Simulation summary

formula  symmetry  system  theory  theoretical minimum direct band gap [eV]  experiment
monoclinic ordered GaP0.5As0.5  C2/m, no. 12  (100)-oriented surface, 13.1 Å thin film  HSE06@PBE  0.705  GaP0.5As0.5 (alloy, F-43m): smallest direct gap 2.04 eV (polycrystal, 1e+17 carriers per cm³, 300 K, electroreflectance)
1T-HfS2  P-3m1  sheet, 3 layers  r²SCAN+rVV10  2.266  -